Simulation summary

r2SCAN+rVV10 gives antipolar orthorhombic ZrO2 (Pbca) with 6.25 cat.% Al, 6.25 cat.% Y and charge-compensating oxygen vacancies (3.12% of O sites) (stress-free, one quasi-random Zr28Al2Y2O62 cell) (remark: not checked against measurements) a shortest edge length of the pseudo-cubic unit cell of 5.057 Å, a middle pseudocubic lattice parameter of 5.085 Å and a length of the longest pseudocubic cell edge of 5.221 Å.
r2SCAN gives an O atom (bonded to 2 In, 1 Ga and 1 Zn; 3.76 Å from the defect) at interstitial H (charge -1; as H on metal; nearest metals Ga at 1.6 Å, In at 2.1 Å, Ga at 2.9 Å, Ga at 3.3 Å and Ga at 3.7 Å) in amorphous indium gallium zinc oxide with an atomic ratio of In:Ga:Zn = 2:1:1 (remark: not checked against measurements; a learned potential made the glass; usually not the lowest form at this charge; includes a lasting rearrangement of the glass; without the cell's charged background, about 0.2 eV higher per unit of positive charge; with the core hole its sign may differ) a ΔEB(O 1s, initial state) with respect to the pristine-film O average of -0.07 eV and an O 1s BE shift (initial state only, same atom, defective minus pristine) of -0.16 eV.
ωB97X-D3(BJ) predicts that gaseous PtCl4⁻ (doublet, anion of: platinum tetrachloride) has a distance from the Pt centre to the nearest ligand Cl atom of 2.231 Å, a longest center-to-ligand Pt–Cl distance of 2.311 Å, a minimum bond angle θ(Cl–Pt–Cl) of 90 ° and a maximum Cl-Pt-Cl angle of 180 °.
PBE0-D3(BJ)//ωB97X-D3(BJ) gives the gas-phase insertion ZnCl2 + SiF2 → Zn(SiClF2)Cl an enthalpy of reaction at 298 K of -151.8 kJ/mol.
r2SCAN+rVV10 predicts that initially bare wurtzite ZnO(10-10) after substituting 2 Cl for each of 0.7 O per nm² (1.34 nm² cell) has a broken backbonds per supercell of 0.0.
HSE06 on r2SCAN geometries predicts that an In atom (neighbours O at 2.03, 2.11 and 2.18 Å; H at 1.77 Å; nearest metal In at 3.06 Å; 1.77 Å from the defect) at an O vacancy holding one H (charge 0; as H on metal; the missing O was bonded to 3 In; nearest metals In at 2.1 Å, In at 2.1 Å, In at 2.2 Å, Zn at 2.9 Å and Ga at 3.5 Å) in non-crystalline InGaZnO4 formed by cooling at 3 kelvin per picosecond (remark: a learned potential made the glass; it may ionize in a larger cell; this form is never the stable one in HSE06) has a l = 0 component of the spin population in the atom's PAW augmentation sphere of 0.017 electrons, a p spin population ρp inside the atom's PAW sphere of 0.028 electrons and a d component of the site-projected spin magnetisation (PAW sphere) of 0.011 electrons.
ωB97M-V/SMD//B3LYP-D4 gives oxidative attack by peroxyacetic acid on the Si–H bond of Si(OH)3-H in aqueous medium (3 further explicit waters, etchant at 1 mol/L, multistep oxidation) (remark: this method missed its lab check; in ωB97M-V/SMD it lies below a neighboring minimum, so is no barrier from that side) an activation free energy ΔG‡ from the isolated reactants to TS1 at 25 °C (H transfer with formation of the Si-O bond) of 65.2 kJ/mol.
DD-RSH-CAM gives Na on Cd's site in wurtzite CdSe [P63mc] a shortest Na–Se bond length, q = +1 of 2.63 Å, a Δr(Na) from the lattice site, q = +1 of 0.72 Å, a shortest Na–Se bond length, q = -1 of 2.72 Å and a Δr(Na) from the lattice site, q = -1 of 0.01 Å.
RPBE on r2SCAN+rVV10 geometries gives one Sn atom on free-standing graphene with a 21.8° tilt boundary of pentagons and heptagons (remark: not checked against measurements) an out-of-plane migration barrier through the layer from the landing site of 7.33 eV.
r2SCAN predicts that a Ga atom (bonded to 5 O; 3.71 Å from the defect) at an O vacancy (charge 0; the missing O was bonded to 2 In, 1 Ga and 1 Zn; nearest metals In at 1.8 Å, In at 1.9 Å, Ga at 2.2 Å, Zn at 2.5 Å and Ga at 3.6 Å) in amorphous indium gallium zinc oxide with an atomic ratio of In:Ga:Zn = 1:3:2 (remark: such values missed their lab check; a learned potential made the glass) has a gallium-71 quadrupolar coupling C_Q of 16.4 MHz and an EFG tensor asymmetry of 0.64.
LAK on r2SCAN geometries predicts that an O atom (neighbours Zn at 1.97 Å (which has 4 O), In at 2.15 Å (5 O), In at 2.22 Å (6 O), In at 2.28 Å (5 O); 5.39 Å from the defect) at an O vacancy holding one H (charge 0; as H on metal; the missing O was bonded to 2 In and 2 Zn; nearest metals In at 2.0 Å, Zn at 2.1 Å, In at 2.2 Å, Zn at 2.3 Å and Zn at 3.0 Å) in non-crystalline In-Zn oxide of metal composition In:Zn = 1:1 (remark: not checked against measurements; a learned potential made the glass; it may ionize in a larger cell; this form is never the stable one in HSE06) has an isotropic hyperfine interaction constant of the ¹⁷O nucleus of -50.6 MHz, a ¹⁷O hyperfine principal value (smallest in magnitude) of -39.1 MHz, an oxygen-17 principal hyperfine parameter A of intermediate magnitude of -39.2 MHz and a ¹⁷O hyperfine coupling Azz (largest-magnitude principal value) of -73.4 MHz.
RPBE on r2SCAN geometries predicts that manganese substituting for ruthenium (Mn_Ru) in cubic RuAl (ruthenium aluminide) [Pm-3m, no. 221] (remark: not checked against measurements) has a defect formation energy of dissolved Mn, chemical potentials fixed by bulk Mn and bulk Ru of 0.24 eV.
rev-vdW-DF2 gives the band of the Si-O stretch of OH bonded to Si (mixed with the motion of the slab's own bonds; the lower in wavenumber of 2 such; one mode per cell) at the reacting site before the step O-SiHCl2* + H2O → O-SiHCl(OH)* + HCl (earlier: SiHCl3 binds at O-H and loses Cl as HCl) on OH-terminated amorphous SiO2 (4.1 OH nm⁻²) (1.5 nm² cell) (remark: not checked against measurements; one small patch, and a learned potential made the glass) an IIR per cell (E ⊥ surface) of 19 km/mol.
r2SCAN gives interstitial aluminum (Al_i) in cubic AlIr [Pm-3m, no. 221] (remark: a host atom left its site as it relaxed; another form may be the real one) a defect relaxation volume (216-site supercell) of 27.7 Å^3 and a nearest defect atom–Al distance of 2.21 Å.
optB88-vdW//rev-vdW-DF2 gives decomposition of surface-bound Ni(CH2CHCH2) to Ni* and CH2CHCH2* on Si-terminated NiSi2 (111) (remark: the same calculation in rev-vdW-DF2 missed its lab check; the saddle is mainly another motion than the bond's breaking) an activation energy from the adsorbed reactant of 0.82 eV.
r2SCAN+rVV10 gives the etch step Cl(g) → Cl (on its neighbour Si), with the surface's Ge-Si parted (the first reaction of Cl• near the Ge-Si dimer bond of (*Si)2(*SiCl)GeCl) on Si0.5Ge0.5(100) 2×1 with a single Cl bonded to each dimer atom (at a site where one Si atom starts bonded to Cl at 2.04, Ge at 2.38, Ge at 2.39, Ge at 2.46 Å, 1.22 nm² cell) (remark: a structure isn't fully relaxed; its electronic state is in doubt; one random arrangement of the alloy) a length of the Si–Cl bond formed in the reaction, in the product geometry of 2.09 Å.
r2SCAN gives cubic Al12Mo [Im-3, no. 204] an a-axis length of 7.538 Å. Experimentally, it has a = 7.575 Å (body-centred cubic).
B2GP-PLYP-D3(BJ)//ωB97X-D3(BJ) gives the gas-phase bond fission of SnH2Cl2 yielding SnH2Cl + Cl (remark: not checked against measurements) a BDE at 0 K of 3.86 eV.
r2SCAN+rVV10//rev-vdW-DF2 gives NH2NH coadsorbed with EtCp on Ru(0001) (EtCp preadsorbed at 1.3 nm⁻²) (1.59 nm² cell) (remark: the same calculation in rev-vdW-DF2 missed its lab check on clean surfaces; the clean surface's cell may differ in width) a ΔΔE_ads vs. clean surface (positive = weaker binding) of 0.25 eV.
r2SCAN predicts that a silicon-on-hafnium antisite defect (Si_Hf) in tetragonal Hf2Si (dihafnium silicide) [I4/mcm, no. 140] has a defect relaxation volume (96-site supercell) of -5.1 Å^3.
optB88-vdW//rev-vdW-DF2 predicts that hexagonal HfBr3 (hafnium tribromide) [P6_3/mcm, no. 193] (remark: not checked against measurements; has imaginary modes; open d shells are described poorly without a U) has a ΔGf(200 °C) from Hf(s) and Br2(g, 1 bar), harmonic approximation of -1.325 eV atom⁻¹, a ΔGf(300 °C) from Hf(s) and Br2(g, 1 bar), harmonic approximation of -1.267 eV atom⁻¹ and a ΔGf(400 °C) from Hf(s) and Br2(g, 1 bar), harmonic approximation of -1.210 eV atom⁻¹.
LDA gives Sr-substituted polar orthorhombic HfO2 with Sr on 3.12% of cation sites and 1.56% of the O sites vacant to compensate it ((111) film at -1% biaxial strain, one quasi-random Hf31SrO63 cell, single domain, axis 1 the long one and 3 along the polarization as counted from fluorite) (remark: not checked against measurements) a stress-form piezoelectric constant (e33) of -1.69 C/m2, a stress-form piezoelectric constant (e31) of -1.06 C/m2, a stress-form piezoelectric constant (e32) of -1.52 C/m2, a stress-form piezoelectric constant (e15) of -0.11 C/m2 and a stress-form piezoelectric constant (e24) of 0.64 C/m2.
HSE06 on r2SCAN geometries gives an O atom (neighbours Zn at 1.84 Å (which has 3 O), Zn at 2.00 Å (4 O), Zn at 2.04 Å (4 O), Zn at 2.06 Å (4 O); 2.66 Å from the defect) at an O vacancy holding two H (charge +1; as two H on metals; the missing O was bonded to 4 Zn; nearest metals Zn at 1.7 Å, Zn at 2.0 Å, Zn at 2.5 Å, Zn at 3.2 Å and Zn at 3.5 Å) in non-crystalline In-Zn oxide of metal composition In:Zn = 1:3 (remark: a learned potential made the glass; the structure isn't a minimum in HSE06; this form is never the stable one in HSE06) an isotropic hyperfine interaction constant of the ¹⁷O nucleus of -17.0 MHz, a ¹⁷O hyperfine principal value (smallest in magnitude) of -4.3 MHz, an oxygen-17 principal hyperfine parameter A of intermediate magnitude of -4.5 MHz and a ¹⁷O hyperfine coupling Azz (largest-magnitude principal value) of -42.2 MHz.
HSE06 predicts that GaN in the B4 (wurtzite) structure (stress-free) (remark: not checked against measurements) has a piezoelectric coupling coefficient kt^2 of 1.6 %.